DFT results

Formula  Symmetry  Case  Functional  Remark  Electron effective mass m* [m_e]
AlB5N5As  P-6m2, No. 187  -  r2SCAN+D3(BJ)  -  0.09
Li5PTe  P4/mmm, No. 123  on the lattice of Li5PSe  WC  -  0.44
C16H8N2  P-1, No. 2  at 1 GPa  rVV10  -  1.91
RbAsBr4  C2, No. 5  -  GGA-PBEsol  -  0.70
thallium astatide  Fm-3m, No. 225  -  LAK  -  0.27
InAl5P6  C222, No. 21  -2.25% biaxial strain in the (001) plane  r2SCAN+D3(BJ)  -  0.34
In3AlP3As  Cm  +2.4% biaxial strain in the (010) plane  GGA-PBEsol  -  0.06
C4H12Cl2CoN20  P4nc, No. 104  at 8 GPa  vdW-DF  -  1.25
β-Al2TiO5  Cmcm  -2.4% biaxial strain in the (001) plane  GGA-PBEsol  -  2.18
Li7NbO6  R3, No. 146  -1% biaxial strain in the (11-20) plane  DFT-LDA  doubtful: the differences between the cells may be largely numerical noise or rounding  2.41
Ag3TlHfS4  P-43m, No. 215  -  BLYP  -  0.49
ZnPtF6  R-3  -  r²SCAN  -  2.62
Al8Sb7As  Fmm2  -  GGA-PBEsol  -  0.22
BaAg2GeS3Se  P21, No. 4  -  r²SCAN  -  0.27
phosphorus trifluoride  P63, No. 173  at 4 GPa  rev-vdW-DF2  -  1.68
C14H9I  Pnma, No. 62  at 1.5 GPa  r2SCAN+D3(BJ)  doubtful  1.67